Simulation summary

Q: What does a photodiode's simulation (drift-diffusion, with HSE06's gap and AMSET on r²SCAN's bands) give for Ba7SrBi4Al4O24 in P-43m, no. 215 (wavelength: 580, thickness: 500, diameter: 5, bias: 0, gap: HSE06, bands: semilocal)?
A: The photodiode 3 dB bandwidth is 24.08 GHz, the QE at 580 nm is 97 %, the bandwidth-efficiency product is 23.28 GHz and the J_sat is 2059.4 A/cm².

Q: What does a photodiode's simulation (drift-diffusion, with HSE06's gap and AMSET on r²SCAN's bands) give for wurtzite cadmium(II) selenide in P63mc, no. 186 (wavelength: 630, thickness: 500, diameter: 5, bias: 0, gap: HSE06, bands: semilocal)?
A: The photodiode 3 dB bandwidth is 22.38 GHz, the QE at 630 nm is 92 %, the bandwidth-efficiency product is 20.65 GHz and the J_sat is 2188.0 A/cm².

Q: What does a photodiode's simulation (drift-diffusion, with HSE06's gap and AMSET on r²SCAN's bands) give for PbGa2O5 in C2/c, no. 15 (wavelength: 355, thickness: 2000, diameter: 80, bias: 5, gap: HSE06, bands: semilocal)?
A: The photodiode 3 dB bandwidth is 6.63 GHz, the QE at 355 nm is 100 %, the bandwidth-efficiency product is 6.63 GHz and the J_sat is 835.7 A/cm².

Task: estimate the a photodiode's simulation (drift-diffusion, with HSE06's gap and AMSET on r²SCAN's bands) result for Hg2CdZnBr8 in R3m, no. 160 (wavelength: 355, thickness: 2000, diameter: 50, bias: 3, gap: HSE06, bands: semilocal).
Answer: photodiode 3 dB bandwidth 0.84 GHz, QE at 355 nm 99 %, bandwidth-efficiency product 0.82 GHz and J_sat 115.0 A/cm²

Task: estimate the a photodiode's simulation (drift-diffusion, with HSE06's gap and carriers and r²SCAN's spectrum) result for wurtzite gallium monoarsenide in P63mc, no. 186 (wavelength: 850, thickness: 600, diameter: 5, bias: 1.2, gap: HSE06, bands: hse06).
Answer: photodiode 3 dB bandwidth 90.04 GHz, QE at 850 nm 60 %, bandwidth-efficiency product 54.30 GHz and J_sat 33971.1 A/cm²

Q: What does a photodiode's simulation (drift-diffusion, with HSE06's gap and AMSET on r²SCAN's bands) give for trigonal diyttrium dioxide sulfide (wavelength: 266, thickness: 1000, diameter: 30, bias: 2, gap: HSE06, bands: semilocal)?
A: The photodiode 3 dB bandwidth is 6.08 GHz, the QE at 266 nm is 41 %, the bandwidth-efficiency product is 2.47 GHz and the J_sat is 2213.0 A/cm².

Q: What does a photodiode's simulation (drift-diffusion, with HSE06's gap and AMSET on r²SCAN's bands) give for Sb4Se3S3 in P21/m, no. 11?
A: The photodiode 3 dB bandwidth is 6.87 GHz, the bandwidth-efficiency product is 6.87 GHz, the J_sat is 3644.0 A/cm² and the QE at 405 nm is 100 %.

Task: estimate the a photodiode's simulation (drift-diffusion, with HSE06's gap and carriers and r²SCAN's spectrum) result for Bi3InS6 in R3m.
Answer: photodiode 3 dB bandwidth 14.73 GHz, bandwidth-efficiency product 7.41 GHz, J_sat 12833.7 A/cm² and QE at 940 nm 50 %

Task: estimate the a photodiode's simulation (drift-diffusion, with HSE06's gap and AMSET on r²SCAN's bands) result for BaCa4Se5 in R-3m, no. 166 (wavelength: 355, thickness: 2000, diameter: 80, bias: 5, gap: HSE06, bands: semilocal).
Answer: photodiode 3 dB bandwidth 1.75 GHz, QE at 355 nm 100 %, bandwidth-efficiency product 1.75 GHz and J_sat 138.5 A/cm²

Q: What does a photodiode's simulation (drift-diffusion, with HSE06's gap and carriers and r²SCAN's spectrum) give for HgGaAlSiAs4 in I-4 (wavelength: 940, thickness: 600, diameter: 5, bias: 1.2, gap: HSE06, bands: hse06)?
A: The photodiode 3 dB bandwidth is 63.20 GHz, the QE at 940 nm is 79 %, the bandwidth-efficiency product is 49.76 GHz and the J_sat is 25148.2 A/cm².

Q: What does a photodiode's simulation (drift-diffusion, with HSE06's gap and AMSET on r²SCAN's bands) give for CuBS2 in Pca21, no. 29 (wavelength: 343, thickness: 2000, diameter: 80, bias: 5, gap: HSE06, bands: semilocal)?
A: The photodiode 3 dB bandwidth is 10.68 GHz, the QE at 343 nm is 89 %, the bandwidth-efficiency product is 9.52 GHz and the J_sat is 1199.5 A/cm².

Q: What does a photodiode's simulation (drift-diffusion, with HSE06's gap and AMSET on r²SCAN's bands) give for Cs2Sn2O3 in I213, no. 199 (wavelength: 355, thickness: 2000, diameter: 50, bias: 3, gap: HSE06, bands: semilocal)?
A: The photodiode 3 dB bandwidth is 2.74 GHz, the QE at 355 nm is 100 %, the bandwidth-efficiency product is 2.74 GHz and the J_sat is 103.8 A/cm².

Q: What does a photodiode's simulation (drift-diffusion, with HSE06's gap and carriers and r²SCAN's spectrum) give for Ba3Mg6Bi5Sb in P-3m1, no. 164 (wavelength: 980, thickness: 1000, diameter: 20, bias: 1, gap: HSE06, bands: hse06)?
A: The photodiode 3 dB bandwidth is 7.51 GHz, the QE at 980 nm is 96 %, the bandwidth-efficiency product is 7.18 GHz and the J_sat is 717.1 A/cm².